Calculated properties

hybrid DFT (HSE06) gives Tl2Pb2S3 in C2/m a theoretical energy gap of 0.7 eV.
hybrid DFT (HSE06) predicts that B2 Ba2 Ca1 O6 in No. 12 has a theoretical energy gap of 5.8 eV.
HISS predicts that As4 In7 P3 in No. 160 has a theoretical energy gap of 1.0 eV.
GW (G0W0 from PBE) gives As1 Ca1 Na1 in No. 216 a theoretical energy gap of 2.4 eV.
DFT (LDA) predicts that Se3 Sn1 Te1 Zr1 in No. 156 has a theoretical energy gap of 0.0 eV.
r²SCAN+D3(BJ) gives Ag1 Cu2 Fr1 Se2 in No. 12 (biaxially strained by +2% in the (010) plane) a theoretical energy gap of 1.8 eV.
HSE03+SOC gives As7 Ga5 In2 in No. 119 a theoretical energy gap of 0.7 eV.
TASK predicts that Hg5 Mg2 S7 in No. 160 (sheared by +4.5% between the [0001] and [1-100] axes) has a theoretical energy gap of 1.0 eV.
HSE12s predicts that Ge1 Si2 Sn1 in No. 8 (ε = -1.5% along [010], all other strain components zero) has a theoretical energy gap of 0.4 eV.
DFT (LDA) predicts that Hf4 In1 Nb4 Sn1 in No. 65 has a theoretical energy gap of 0.0 eV.
HSEsol gives Hf2 Pt2 Se7 Te1 in No. 156 a theoretical energy gap of 0.3 eV.
hybrid DFT (HSE06) predicts that S2 Se1 Te1 Zn4 in No. 6 (uniaxially strained by +1.6% along [100]) has a theoretical energy gap of 1.9 eV.